{"formula": "dissociation of adsorbed CH3CH2CH2 into adsorbed CH3CH2CH and H on Mo/N-terminated β-Mo2N(001)", "xc": "RPBE//rev-vdW-DF2", "remark": "not checked against measurements", "energy of reaction with all species adsorbed separately [eV]": 0.18}
{"formula": "CCHCHCCHC(C)O* dissociation into CCHCHCCHCO* and C* on Rh(211)", "xc": "optB88-vdW//rev-vdW-DF2", "remark": "not checked against measurements", "energy of reaction with all species adsorbed separately [eV]": -0.67}